crystal & system & theory & remark & core-level O 1s binding-energy shift (relative to the mean line inside the amorphous Hf0.5Zr0.5O2 without the defect) [eV] \\
\hline
amorphous Hf0.5Zr0.5O2 on amorphous SiO2 & O atom (bonded to 2 Hf at 1.91 to 1.98 Å with an angle of 119°; 2.3 Å from the defect's centre; 0.2 Å into the amorphous SiO2 from the interface) at interstitial H (charge -1; 2.5 Å into the amorphous SiO2 from the interface) in a stack & r²SCAN ΔSCF on HSE06 geometries & atoms' shifts narrowly missed their lab check; one small model of the interface; includes this model's interface dipole & -1.07 \\